First-principles data

We ran PET-OMat-S (machine-learned potential) on AlBNP (No. 156) ((0001) biaxial strain, ε = +2%) and found that its lowest q = 0 optical phonon frequency ν_opt (minus sign if imaginary) is 171.1 cm-1. When CsRbCd2F6 (No. 225) (uniaxial strain ∥ [111]: -2%) is calculated with RPBE (remark: doubtful), the directional harmonic mean hole mass ⟨1/m_h*⟩⁻¹ is 1.003 m_0.